| crystal | space group | functional | remark | bulk modulus B [GPa] |
|---|---|---|---|---|
| Ag₃K₃Sb₂ | R3̄m | vdW-DF3-opt2 | - | 23 |
| K₂Ge₂F₄ICl | Pm | r2SCAN | - | 9 |
| RuHf₂Si₂ | P4/mbm | MACE-MPA-0 (machine-learned potential) | - | 172 |
| Rb4Li4SeSTe2 | I4mm | PBEsol | - | 22 |
| La₄CSe₃ | P2/c | PET-OMat-S (machine-learned potential) | - | 69 |
| Co₆VMn₂Ge₃ | Immm | r2SCAN | - | 206 |
| NiCdRb₂F₆ | Fm3̄m | MACE-MPA-0 (machine-learned potential) | not the ground state | 55 |
| BaZrP2 | R-3m | PET-OMAD-S (machine-learned potential) | - | 75 |